At the DFT-r2SCAN level, Sn2Cu2AsP2Sb (space group No. 5) shows an average distance from P to its 2 nearest neighbors of 2.256 Å and an average distance from As to its 2 nearest neighbors of 2.379 Å.
According to DFT-PBEsol, Rb2Na2Cu2SbP (space group Pm) has an average distance from P to its 2 nearest neighbors of 2.201 Å and an average distance from Sb to its 2 nearest neighbors of 2.514 Å.
At the DFT-PBEsol level, ZnSr2NP (space group No. 11) shows an average distance from P to its 2 nearest neighbors of 2.361 Å.